Formula & Space group & Case & Method & Remark & Result \\
\hline
IrRh2CoAl4 & R-3m & (10-10) surface, 4.8 Å film & DFT-HSE06 & - & electronic density of states near the Fermi level (within about 0.2 eV) 0.336 states/eV per atom; spin polarization near the Fermi level -12.75 %; highest spin magnetic moment among all atomic sites 1.950 Bohr magnetons \\
Cu$_2$NiCo$_3$ (11-20) surface & P-6m2, No. 187 & d$_{slab}$ = 7.4 Å & DFT-r2SCAN & - & electronic density of states near the Fermi level (within about 0.2 eV) 0.746 states/eV per atom; spin polarization near the Fermi level -59.65 %; highest spin magnetic moment among all atomic sites 2.101 Bohr magnetons \\
FeCoGaSi & F-43m & (110) surface, 5.9 Å film & DFT (LDA) & - & electronic density of states near the Fermi level (within about 0.2 eV) 0.985 states/eV per atom \\
nickel germanide (001) surface & P4/nmm, No. 129 & d$_{slab}$ = 9.6 Å & DFT-r2SCAN & doubtful & electronic density of states near the Fermi level (within about 0.2 eV) 0.578 states/eV per atom \\
RhPtLaGe$_2$ & - & thin film exposing the (100) face, ~8 Å thick, indexed on the ordered crystal's axes & DFT-HSE06 & - & electronic density of states near the Fermi level (within about 0.2 eV) 0.485 states/eV per atom \\
Ni$_3$Ta (10-10) surface & P6$_3$/mmc, No. 194 & d$_{slab}$ = 8.8 Å & DFT-PBEsol & - & electronic density of states near the Fermi level (within about 0.2 eV) 0.485 states/eV per atom \\
TiRhCoSn & F-43m & (110) surface, 4.4 Å film & rVV10 & not the ground state & electronic density of states near the Fermi level (within about 0.2 eV) 0.952 states/eV per atom; highest spin magnetic moment among all atomic sites 0.000 Bohr magnetons \\
NiPd$_2$Ge$_4$ & R-3m, No. 166 & - & DFT-PBEsol & - & electronic density of states near the Fermi level (within about 0.2 eV) 0.390 states/eV per atom \\